DFT results

Compound	Space group	Case	Method	Remark	Result
rhombohedral LaAlCO	R-3m	-	SevenNet-l3i5+D3(BJ) (machine-learned potential)	-	second-order elastic constant C44 73.43 GPa; Poisson's ratio (Hill) 0.284; longitudinal sound speed in the polycrystalline material 6.364 km s⁻¹; S-wave velocity of the polycrystalline material 3.495 km s⁻¹; θ_D^el 470.8 K
tetragonal BaSrLi	I4mm	-	PET-MAD-S 1.6 (machine-learned potential)	-	second-order elastic constant C44 9.85 GPa; Poisson's ratio (Hill) 0.196; longitudinal sound speed in the polycrystalline material 2.870 km s⁻¹; S-wave velocity of the polycrystalline material 1.766 km s⁻¹; θ_D^el 160.7 K
rhombohedral CaFe2HfO6	R3	-	PBEsol	not the ground state; doubtful	second-order elastic constant C44 64.20 GPa; ω_max(Γ) of the simulation cell 603.1 cm⁻¹; Poisson's ratio (Hill) 0.325; longitudinal sound speed in the polycrystalline material 6.184 km s⁻¹; S-wave velocity of the polycrystalline material 3.150 km s⁻¹; θ_D^el 476.3 K
tetragonal ordered Mg0.5Zn0.5La	P4/mmm	-	MACE-MPA-0 (machine-learned potential)	-	second-order elastic constant C44 32.60 GPa; Poisson's ratio (Hill) 0.275; longitudinal sound speed in the polycrystalline material 3.558 km s⁻¹; S-wave velocity of the polycrystalline material 1.984 km s⁻¹; θ_D^el 214.4 K
rhombohedral BaPdCuGa	R3m	-	PET-MAD-S 1.6 (machine-learned potential)	-	second-order elastic constant C44 11.44 GPa; Poisson's ratio (Hill) 0.347; longitudinal sound speed in the polycrystalline material 3.461 km s⁻¹; S-wave velocity of the polycrystalline material 1.674 km s⁻¹; θ_D^el 196.2 K
hexagonal Zr3Ti3Ge2As	P-62m	-	MACE-MPA-0 (machine-learned potential)	-	second-order elastic constant C44 109.9 GPa; Poisson's ratio (Hill) 0.258; longitudinal sound speed in the polycrystalline material 6.281 km s⁻¹; S-wave velocity of the polycrystalline material 3.587 km s⁻¹; θ_D^el 454.3 K
cubic FeCoAl2	Fm-3m	at 10 gigapascals	PBEsol	-	second-order elastic constant C44 174.8 GPa; Poisson's ratio (Hill) 0.244; longitudinal sound speed in the polycrystalline material 8.162 km s⁻¹; S-wave velocity of the polycrystalline material 4.751 km s⁻¹; θ_D^el 709.5 K
trigonal In3Al3P5N	P3m1	-	PET-MAD-S 1.6 (machine-learned potential)	-	second-order elastic constant C44 34.33 GPa; Poisson's ratio (Hill) 0.282; Vickers hardness (empirical model) 6.168 GPa; longitudinal sound speed in the polycrystalline material 5.886 km s⁻¹; S-wave velocity of the polycrystalline material 3.244 km s⁻¹; θ_D^el 389.0 K
hexagonal Zr4AuGaN2	P-6m2	-	MACE-MPA-0 (machine-learned potential)	-	second-order elastic constant C44 65.13 GPa; Poisson's ratio (Hill) 0.318; longitudinal sound speed in the polycrystalline material 5.337 km s⁻¹; S-wave velocity of the polycrystalline material 2.760 km s⁻¹; θ_D^el 361.9 K
cubic PtRhSi	F-43m	-	HSE06	-	second-order elastic constant C44 53.93 GPa; Poisson's ratio (Hill) 0.339; longitudinal sound speed in the polycrystalline material 5.343 km s⁻¹; S-wave velocity of the polycrystalline material 2.636 km s⁻¹; θ_D^el 360.3 K
hexagonal MgScGa	P63/mmc	-	PET-OMat-S (machine-learned potential)	-	second-order elastic constant C44 33.66 GPa; Poisson's ratio (Hill) 0.249; longitudinal sound speed in the polycrystalline material 5.500 km s⁻¹; S-wave velocity of the polycrystalline material 3.181 km s⁻¹; θ_D^el 390.1 K
trigonal ordered Cs0.5Na0.5CdSb	P-3m1	-	SevenNet-l3i5 (machine-learned potential)	-	second-order elastic constant C44 7.97 GPa; Poisson's ratio (Hill) 0.281; longitudinal sound speed in the polycrystalline material 2.441 km s⁻¹; S-wave velocity of the polycrystalline material 1.348 km s⁻¹; θ_D^el 138.2 K
tetragonal Mo2RuAg	P4mm	-	PBEsol	-	second-order elastic constant C44 79.73 GPa; orientationally averaged unscreened plasma frequency 3.727 eV; in-plane Drude plasma frequency 3.945 eV; ω_p ∥ c 3.247 eV; directionally averaged resistivity–mean free path product 12.00 10⁻¹⁶ Ω m²; basal-plane resistivity scaling figure of merit (ρ_0λ) 10.52 10⁻¹⁶ Ω m²
tetragonal BaZnGa3	I-4m2	-	PET-MAD-S 1.6 (machine-learned potential)	-	second-order elastic constant C44 42.94 GPa; Poisson's ratio (Hill) 0.218; longitudinal sound speed in the polycrystalline material 3.904 km s⁻¹; S-wave velocity of the polycrystalline material 2.343 km s⁻¹; θ_D^el 275.6 K
tetragonal Pb6CdSe7	I4/mmm	-	GFN1-xTB (tight binding)	-	second-order elastic constant C44 7.97 GPa; Poisson's ratio (Hill) 0.349; longitudinal sound speed in the polycrystalline material 3.675 km s⁻¹; S-wave velocity of the polycrystalline material 1.770 km s⁻¹; θ_D^el 199.8 K
cubic LiZrPdAl	F-43m	-	PBEsol	-	second-order elastic constant C44 96.69 GPa; Poisson's ratio (Hill) 0.259; longitudinal sound speed in the polycrystalline material 5.935 km s⁻¹; S-wave velocity of the polycrystalline material 3.386 km s⁻¹; θ_D^el 448.3 K